RPA@PBEsol//r2SCAN+rVV10 run on hydroxylated m-ZrO2(001) (7.5 bridging OH/nm²) after adsorption of 0.9 HF/nm², reaction HF(g) → HF(surface, split or whole), 1.07 nm² supercell (remark: not checked against measurements) finished: mean reaction energy between zero coverage and this coverage = -1.33 eV
r2SCAN+rVV10 run on SnF4 (001) surface, reaction Sn* + F* + Htfac(g) → Sn(tfac)* + HF(g) (tfac = trifluoroacetylacetonate) at a top Sn atom (originally bonded to 6 F), 1.65 nm² supercell (remark: not checked against measurements) finished: ΔE of ligand uptake = -0.28 eV
LAK on r2SCAN geometries run on Al-doped ZnTe (F-43m, 2.8×10²⁰ cm⁻³, 1.56% of Zn sites substituted), periodic impurity array (q = 0), undoped r2SCAN+rVV10 latt. params., w/o SOC (remark: not checked against measurements) finished: E_F relative to the CB edge (undoped host, rigid bands, equal number of added electrons) = 0.395 eV, rigid-band density of states at the Fermi level of the undoped host at the same electron concentration = 2.6e+21 per eV per cm³
optB88-vdW//rev-vdW-DF2 run on reaction Ir(CH2CHCHCH2)(Cp)* → Ir(cyclo[CCHCHCHCH])(CH2CHCHCH2)* + H* on Ir(111) precovered with 5.6 CO per nm², supercell area of 1.61 nm² (remark: the same calculation in rev-vdW-DF2 missed its lab check on clean surfaces' barriers; the barrier may be too low, as DFT didn't follow the whole path) finished: activation energy from the adsorbed reactant = 0.35 eV, E_TS(covered) − E_TS(clean), both relative to the gas phase = -0.33 eV
r2SCAN run on m-HfO2, Nb_Hf center, ground-state structure at each charge state q (remark: the supercell may bias an open shell's anisotropy; not checked against measurements) finished: minimum principal component of the elastic dipole tensor for q = 0 (positive = expansive) = -3.9 eV, intermediate eigenvalue of the elastic dipole tensor in charge state 0 (positive for lattice expansion) = -1.4 eV, maximum eigenvalue of the elastic dipole tensor P_ij for q = 0 (positive = expansive) = 0.1 eV
r2SCAN run on Ru-substituting Cu at the [001] symmetric tilt Σ5 (210) grain boundary in CsCl-type RuAl, solute swapped for a Ru atom 1.5 Å from the plane of the boundary, one per 1.19 nm² of boundary area (remark: not checked against measurements) finished: ΔE_seg from a substitutional site in bulk RuAl (negative = attractive) = 0.21 eV
r2SCAN molecular dynamics run on monolayer of WS2, one impact of a neutral 25 eV H atom, incident along the normal, on a line that passes 0.49 Å from S at the top and 1.42 Å from W 1.6 Å below the top, slab at 0 K, depths below the host's highest atom, negative above it (remark: the pseudopotentials make the closest collision's repulsion too low; one trajectory, not a mean) finished: projectile depth at 0.1 fs = -2.96 angstrom, projectile depth at 1 fs = -2.33 angstrom, projectile depth at 2 fs = -1.70 angstrom, projectile depth at 2.9 fs = -1.07 angstrom, projectile depth at 4.1 fs = -0.42 angstrom, projectile depth at 5.2 fs = -0.25 angstrom
r2SCAN run on bcc W Σ3 (112)[1-10] coherent twin boundary with C at the boundary, areal solute density 1.36 atoms/nm² (remark: this method missed its lab check) finished: lowest segregation energy E_seg,min with respect to the most stable solute site in bulk W (negative if bound) = -1.70 eV
rev-vdW-DF2 run on Ru(0001), with a quarter layer of O in hcp hollows (2×2), band of the C-C stretch of CH bonded to two C and Pt (mixed with the bend of CH bonded to two C and Pt; C-C stretch of CH3 bonded to C; the highest in wavenumber of 3 such; one mode per cell) at the reacting site after the step Pt(MeCp)Me3 → Pt(MeCp)Me2* + Me*, 1.0 nm² cell (remark: not checked against measurements; the product may have lower forms) finished: integrated IR absorption intensity per cell, polarised along the surface normal = 12 km/mol
r2SCAN+rVV10 run on Ta3N5 with an amorphous structure, reaction Ta-N + CH3OH → Ta-OCH3 + H-N of one molecule with one Ta-N bond, at one representative 2.2 Å Ta–N bond, attacked Ta coordinated by 6 N, leaving N by 4 Ta at 97°, 112° and 122° to that bond (remark: this method missed its lab check on reaction energies; a learned potential made the glass; other bonds change too; the search is unsure in glasses with a metal; the molecule splits at another bond first) finished: net reaction energy E_rxn (reference: molecule in vacuum and empty glass matrix, negative values favorable) = 3.83 eV
PBEsol run on one-layer CuScP2Se6 sheet adopting the CuInP2S6 structure, antipolar phase with polarization reversed in every other row of cells, on the polar lattice (remark: not checked against measurements) finished: energy difference from the polar phase = -60.2 meV per 10-atom cell
HSE06 run on hafnium zirconium oxide (HfZrO4) (Pc), Ag_Hf center, polar orthorhombic phase, Hf and Zr in alternate (001) planes, charge 0, spin 1/2, about C1 symmetry, nucleus: Zr with 7 O at 2.09 to 2.26 Å, 2.09 Å from the atom with the most spin finished: Voronoi spin population of the atom = -0.005 electrons, s contribution to the site's PAW-sphere spin magnetisation = -0.002 electrons, N_d↑ − N_d↓ in the atom's PAW sphere = -0.005 electrons